Computed values

Compound, Space group, Case, Theory, Remark, Result
cubic yttrium oxide, Ia-3, "indium on the yttrium site, at the 8a Wyckoff position with 6 O nearest neighbours, average distance 2.28 Å", DD-RSH-CAM, this charge state isn't settled, dNN(In–O) at q = -2 2.62 angstrom; In dopant offset from the lattice site at q = -2 0.33 angstrom
gas-phase dissociation RhCp(OH2) → Rh(OH2) + Cp, -, -, B2GP-PLYP-D3(BJ)//ωB97X-D3(BJ), not checked against measurements; a ground state's spin is unsure, 0 K bond dissociation energy 3.49 eV
gas-phase dissociative electron attachment e⁻ + Hf(MeCp)2 → Hf(MeCp)⁻ + MeCp, -, -, r²SCAN-D4//ωB97X-D3(BJ), not checked against measurements; a ground state's spin is unsure, 0 K thermochemical limit for the reaction 4.02 eV
β-ZrF4(100) carrying one extra ZrF4 formula unit, -, "reaction Zr* + 4 F* + C2H6(g) → ZrF3(C2H5)(g) + HF(g) at the added Zr atom (originally bonded to 6 F), surface unit cell of 1.54 nm²", r²SCAN+rVV10, this method missed its lab check on which materials etch, "overall reaction energy, normalised to the number of atoms removed 4.47 eV"
Ta(NMe2)5 adsorbed on bare W(110), -, "coverage 0.88 per nm², intact", rev-vdW-DF2, "partly dissociated, with a bond stretched by over 18%; at best metastable, as a reacted form is lower in r2SCAN+rVV10", shortest N-W bond length between adsorbate and surface 2.20 angstrom
beta-Si3N4, P63/m, "interstitial H, charge -1, no free-carrier scattering, 1e20 defects/cm³, averaged over directions", r²SCAN + T-matrix and Boltzmann transport, this method missed its lab check on dopants that give free carriers; the defect's scattering is probably a little low; this method makes the pure crystal's conductivity far too high, increase in thermal resistivity at 300 K 2.2 m K/kW
bare TiSi2 (C54) (001), -, "reaction Ru(tmm)(CO)3 → Ru(CO)3* + tmm* (Ru(tmm)(CO)3 = tricarbonyl(trimethylenemethane)ruthenium) at a full inhibitor layer of butanethiol (bound by BuSH → C4H9S* + H*; 5.1 per nm²), less one molecule per cell,, at a gas pressure of 10 Pa, in a 1.57 nm² simulation cell", transition-state theory on rev-vdW-DF2//r²SCAN+rVV10, "not checked against measurements; from a constrained structure, not a true saddle; the slab has a lower form; with estimated vibrations", "log10 of the first-order rate constant for reaction of the adsorbed species, in s⁻¹, at 250 °C -24.7"
dissociation of adsorbed CH4 into CH3* and H* on Si-terminated t-MoSi2(112) (tetragonal), -, -, harmonic transition-state theory on rev-vdW-DF2, this method missed its lab check on barriers, "log₁₀ of the forward rate constant kf (s⁻¹) at 200 °C -3.6; log₁₀ of the forward rate constant kf (s⁻¹) at 300 °C -1.2; log₁₀ of the forward rate constant kf (s⁻¹) at 400 °C 0.4; log10 of the reverse rate constant in s⁻¹ at 300 °C, per site at unit coverages -5.7; reactive sticking coefficient at 300 °C (log10) -12.6"
isolated system of one neutral helium atom and one neutral tungsten atom, -, "pair energy minus the sum of the isolated-atom energies, lowest state found", scalar-relativistic MP2, "not checked against measurements; lacks spin-orbit coupling, which matters here", interaction potential at an internuclear distance of 2 Å 0.630 eV; interaction potential at an internuclear distance of 2.2 Å 0.398 eV; interaction potential at an internuclear distance of 2.4 Å 0.250 eV; interaction potential at an internuclear distance of 2.6 Å 0.153 eV; interaction potential at an internuclear distance of 2.8 Å 0.089 eV; interaction potential at an internuclear distance of 3 Å 0.049 eV
amorphous oxide with a metal composition of In:Ga:Zn = 1:3:2, -, "H atom (of a hydroxyl; nearest O at 0.991 and 1.78 Å; its O has Ga at 2.05 Å (which has 5 O), In at 2.28 Å (5 O), In at 2.34 Å (6 O)) at interstitial H (charge +1; as a hydroxyl; nearest metals Ga at 2.4 Å, Zn at 2.6 Å, In at 2.6 Å, Ga at 2.7 Å and Zn at 2.9 Å)", r2SCAN, "such values missed their lab check, which had only other elements; a learned potential made the glass", nuclear quadrupole coupling constant C_Q of ²H 0.216 MHz; EFG asymmetry parameter η 0.10
Hf4NiP, P4/mcc, r2SCAN structure, HSE06 + Boltzmann transport with a constant relaxation time, the same calculation in r2SCAN missed its lab check on Hall coefficients for a constant mean free path; a component's sign depends on the scattering that is assumed, "ordinary Hall coefficient for B ∥ a and ωcτ ≪ 1 at 295 K (RH < 0 for electrons) 1.14 ×10⁻¹⁰ m³/C; ordinary weak-field Hall coefficient at 295 K with the field along the c axis (negative for electron-like carriers) -7.12 ×10⁻¹⁰ m³/C; low-field ordinary Hall constant at 295 K, averaged over field directions (positive if hole-like) -1.62 ×10⁻¹⁰ m³/C"
amorphous InGaZnO4 (cooled at 270 K/ps), -, "In atom (bonded to 5 O; 2.97 Å from the defect) at an O vacancy holding one H (charge -1; as H on metal; the missing O was bonded to 2 In and 2 Ga; nearest metals Ga at 2.1 Å, In at 2.4 Å, Ga at 2.4 Å, In at 2.8 Å and In at 3.2 Å)", HSE06 on r²SCAN geometries, "such values missed their lab check, which had only other elements; a learned potential made the glass; it may ionize in a larger cell; metals trap two of the electrons, and in HSE06 such forms are almost never as stable as charge +1; includes a lasting rearrangement of the glass", ¹¹⁵In quadrupolar coupling constant C_Q 236 MHz
I⁺ + Cl⁻ ion-pair channel in gas-phase electron–ICl collisions, -, -, B2GP-PLYP-D3(BJ)//ωB97X-D3(BJ), not checked against measurements, 0 K thermochemical limit for the reaction 8.72 eV
Si(001)-2×1 with adsorbed H on all spectator sites, -, "band of the antisymmetric deformation of SiH3 bonded to Si (2 modes per cell) at the reacting site after the step Si2H6(g) → Si2H5* + H* (at the two atoms of one dimer (bare Si and bare Ge)), 2.4 nm² supercell", PBEsol, not checked against measurements; the product may have lower forms, surface-normal component of the infrared intensity per cell 33 km/mol
amorphous In-Ga-Zn oxide (In:Ga:Zn = 5:1:6), -, "O atom (neighbours Zn at 1.92 Å (which has 4 O), Zn at 1.94 Å (4 O), In at 2.20 Å (4 O), In at 2.30 Å (6 O); 2.79 Å from the defect) at an O vacancy (charge +1; the missing O was bonded to 1 In, 1 Ga and 2 Zn; nearest metals Ga at 1.9 Å, In at 2.0 Å, Zn at 2.0 Å, Zn at 2.8 Å and Zn at 2.9 Å)", r2SCAN, not checked against measurements; a learned potential made the glass; it may ionize in a larger cell; this form is never the stable one in HSE06, A_iso(¹⁷O) -38.6 MHz; smallest-magnitude principal value of the ¹⁷O hyperfine tensor -30.7 MHz; intermediate-magnitude principal value of the ¹⁷O hyperfine tensor -30.8 MHz; largest-magnitude principal component of the oxygen-17 hyperfine interaction -54.3 MHz
amorphous SiBCN with 8% H (modelled as Si28B24N54C8H10), -, "reaction Si-C + H2O → Si-OH + H-C of one molecule with one Si-C bond, at one 1.9 Å bond picked as typical, with the attacked Si bonded to 2 N and 2 C, and the leaving C to 2 B and 2 Si at angles of 95°, 115° and 130° to the bond", transition-state theory on r²SCAN+rVV10, not checked against measurements; the glass is a bond-switching model; other bonds change too; this glass's gap and easiest reactions may be those of defects; may be several orders of magnitude too high; the attacked bond doesn't fully break; no tunnelling or back reaction, "log10(k/s⁻¹) at 25 °C, with the molecule already next to the bond -28.5; reaction rate per bond at 25 °C in equilibrium with a gas reservoir at 1 bar (log10 of the value in s⁻¹) -32.9"